1. AsSeCl, neutral As-on-Se antisite (As_Se) in a sheet, simulation box of 36 atoms: HSEsol (remark: doubtful) net spin moment of the cell 1 μB